Simulation summary

Formula & System & Functional & Remark & Result \\
\hline
gaseous NiCl2(PH3) & - & PBE0-D3(BJ) & a ground state's spin is unsure & dipole moment 4.97 D; HOMO level -7.75 eV; theoretical frontier orbital energy gap 4.24 eV; zero-point vibrational energy (ZPVE) 76.5 kJ/mol; standard entropy S° at 298 K 384 J/(mol K); harmonic wavenumber of the most intense infrared absorption 459 cm-1 \\
gaseous Si(NHSiMe3) & name: (trimethylsilylamido)silicon & ωB97M-V without VV10//ωB97X-D3(BJ) & - & dipole moment 2.02 D \\
S–Lu pair (neutral atoms, isolated) & lowest state found, positive when the dipole vector (− to +) points toward Lu & scalar-relativistic r2SCAN & - & μ(R = 1.2 Å) -0.70 D; μ(R = 1.3 Å) -0.77 D; μ(R = 1.4 Å) -0.13 D; μ(R = 1.5 Å) 1.26 D; μ(R = 1.6 Å) 2.40 D; μ(R = 1.8 Å) 3.91 D \\
gaseous SiFI2 & name: fluorodiiodosilyl radical & ωB97M-V without VV10//ωB97X-D3(BJ) & - & dipole moment 0.81 D \\
an isolated pair of neutral He and Al atoms & lowest electronic state found, positive if the Al end is positive & scalar-relativistic r2SCAN & - & μ(R = 2 Å) -1.03 D; μ(R = 2.2 Å) -0.72 D; μ(R = 2.4 Å) -0.49 D; μ(R = 2.6 Å) -0.33 D; μ(R = 2.8 Å) -0.22 D \\
gaseous Ta(NtBu)(OMe)3 & - & PBE0-D3(BJ) & - & dipole moment 1.02 D; HOMO level -6.88 eV; theoretical frontier orbital energy gap 6.56 eV; zero-point vibrational energy (ZPVE) 661.1 kJ/mol; standard entropy S° at 298 K 572 J/(mol K); harmonic wavenumber of the most intense infrared absorption 1168 cm-1 \\
gaseous [InCl2(SH)]2 & - & PBE0-D3(BJ) & - & dipole moment 0.06 D; HOMO level -9.04 eV; theoretical frontier orbital energy gap 6.47 eV; zero-point vibrational energy (ZPVE) 65.3 kJ/mol; standard entropy S° at 298 K 519 J/(mol K); harmonic wavenumber of the most intense infrared absorption 389 cm-1 \\
gaseous TeCl(hmds) & hmds: bis(trimethylsilyl)amido & PBE0-D3(BJ) & - & dipole moment 2.39 D; HOMO level -6.04 eV; theoretical frontier orbital energy gap 4.08 eV; zero-point vibrational energy (ZPVE) 604.1 kJ/mol; standard entropy S° at 298 K 591 J/(mol K); harmonic wavenumber of the most intense infrared absorption 917 cm-1 \\